Task: estimate the HSE06 on r2SCAN geometries result for a Zn atom (bonded to 4 O; 2.64 Å from the defect) at an O vacancy (charge 0; the missing O was bonded to 1 In, 1 Ga and 2 Zn; nearest metals Ga at 1.5 Å, Zn at 1.8 Å, In at 2.3 Å, Zn at 2.6 Å and Ga at 3.4 Å) in a-InGaZnO₄ model prepared by cooling at 270 K/ps (remark: such values missed their lab check; a learned potential made the glass; the structure isn't a minimum in HSE06; includes a lasting rearrangement of the glass).
Answer: ⁶⁷Zn quadrupole coupling C_Q (eQV_zz/h) 42.5 MHz